The reaction Ga* + 3 F* + SiI4(g) → GaF2I(g) + SiFI3(g) at the added Ga atom (originally bonded to 6 F) on GaF3(01-12) with a single GaF3 unit added (2.01 nm² cell) was studied in HSE06-D3(BJ)//r²SCAN+rVV10 (remark: r2SCAN+rVV10 missed its lab check on which materials etch), where its ΔE_rxn per atom removed (overall reaction) equals 1.39 eV. Within HSE06-D3(BJ)//r²SCAN+rVV10, the etch reaction ZrF4(s) + 4 iPrOH(g) → Zr(OiPr)4(g) + 4 HF(g) of solid ZrF4 [C2/c] (remark: only r2SCAN+rVV10 has a lab check's verdict) is found to have a ΔE_rxn per atom removed (overall reaction) of 3.85 eV. Within rev-vdW-DF2//r²SCAN+rVV10, the etch reaction 1/2 Cu2O(s) + HCl(g) + 2 pyridine(g) → CuCl(py)2(g) + 0.5 H2O(g) (py = pyridine) of solid Cu2O [Pn-3m] (remark: only r2SCAN+rVV10 has a lab check's verdict) is found to have a ΔE_rxn per atom removed (overall reaction) of -0.85 eV. Within RPBE//r²SCAN+rVV10, the reaction Zn* + 2 Cl* + 2 SMe2(g) → Zn vacancy + ZnCl2(SMe2)2(g) at a top Zn atom (originally bonded to 4 Cl) on δ-ZnCl2(100) (1.82 nm² cell) (remark: not checked against measurements) is found to have a ΔE_rxn per atom removed (overall reaction) of 0.37 eV. Within r²SCAN+rVV10, the etch reaction CuO(s) + 2 HCl(g) + NH3(g) → CuCl2(NH3)(g) + H2O(g) of solid CuO [P21/c] (remark: r2SCAN+rVV10 distorts this crystal's cell) is found to have a ΔE_rxn per atom removed (overall reaction) of -0.69 eV. The reaction Zr* + 4 F* + 4 CH3COOH(g) → Zr vacancy + Zr(CH3COO)4(g) + 4 HF(g) at a top Zr atom (originally bonded to 6 F) on β-ZrF4 (100) surface (1.54 nm² cell) was studied in RPBE//r²SCAN+rVV10 (remark: r2SCAN+rVV10 missed its lab check on which materials etch), where its ΔE_rxn per atom removed (overall reaction) equals 2.19 eV. Within HSE06-D3(BJ)//r²SCAN+rVV10, the reaction Sn* + 4 F* + 2 Zn(C2H5)2(g) → Sn vacancy + SnF2(C2H5)2(g) + 2 ZnF(C2H5)(g) at a top Sn atom (originally bonded to 5 O and 1 F) on surface-fluorinated rutile-type SnO2(110) with an areal F density of 9.3 nm⁻² (1.29 nm² cell) (remark: r2SCAN+rVV10 missed its lab check on which materials etch; sensitive to the slab's thickness) is found to have a ΔE_rxn per atom removed (overall reaction) of 4.12 eV. The reaction Pb* + 2 F* + 2 Hacac(g) → Pb vacancy + Pb(acac)2(g) + 2 HF(g) at a top Pb atom (originally bonded to 7 F) on β-PbF2 (111) surface (1.35 nm² cell) was studied in HSE06-D3(BJ)//r²SCAN+rVV10 (remark: r2SCAN+rVV10 missed its lab check on which materials etch; may include a rearrangement of the surface; the vacancy's form may be peculiar to r2SCAN+rVV10), where its ΔE_rxn per atom removed (overall reaction) equals 2.86 eV. The reaction Zr* + 4 F* + 2 HCl(g) → Zr vacancy + ZrF2Cl2(g) + 2 HF(g) at a top Zr atom (originally bonded to 6 F; already out on the surface, 6.4 Å from its lattice site) on fluorinated m-ZrO2(-111), F areal density 18.0 × 10¹⁴ cm⁻² (in a rebuilt form of the surface, 1.33 nm² cell) was studied in HSE06-D3(BJ)//r²SCAN+rVV10 (remark: r2SCAN+rVV10 missed its lab check on which materials etch; the surface has many rebuilt forms, and lower ones may exist; the surface is metastable, as it has a lower form), where its ΔE_rxn per atom removed (overall reaction) equals 2.75 eV. Within HSE06-D3(BJ)//r²SCAN+rVV10, the etch reaction CuCl2(s) + H(Me2amd)(g) → CuCl(Me2amd)(g) + HCl(g) (Me2amd = N,N'-dimethylacetamidinate) of bulk CuCl2 [C2/m] (remark: only r2SCAN+rVV10 has a lab check's verdict) is found to have a ΔE_rxn per atom removed (overall reaction) of 2.06 eV. The reaction Ni* + 2 HCl(g) + TMEDA(g) → Ni vacancy holding 2 H + NiCl2(TMEDA)(g) (TMEDA = tetramethylethylenediamine) at a top Ni atom (originally bonded to 5 O) on clean NiO(100) surface (1.38 nm² cell) was studied in r²SCAN+rVV10 (remark: not checked against measurements), where its ΔE_rxn per atom removed (overall reaction) equals -1.81 eV. The reaction Zn* + 2 F* + Htfac(g) → Zn vacancy + ZnF(tfac)(g) + HF(g) (tfac = trifluoroacetylacetonate) at a top Zn atom (originally bonded to 5 F) on (110) surface of ZnF2 (1.65 nm² cell) was studied in rev-vdW-DF2//r²SCAN+rVV10 (remark: r2SCAN+rVV10 missed its lab check on which materials etch), where its ΔE_rxn per atom removed (overall reaction) equals 2.76 eV.